## TiTaCSi (R3m)
MACE-MPA-0 (machine-learned potential) results
G_VRH: 60.47 GPa
Hill-averaged Young's modulus: 161.7 GPa
elastic stiffness coefficient c11: 291.0 GPa
elastic stiffness coefficient c12: 137.0 GPa
elastic stiffness coefficient c13: 121.0 GPa
elastic stiffness coefficient c33: 190.9 GPa